Calculated properties

Compound & Space group & Method & Average volume per atom [Å³ per atom] \\
\hline
ordered Cd0.75Hg0.25Se & P-43m & r2SCAN & 29.0 \\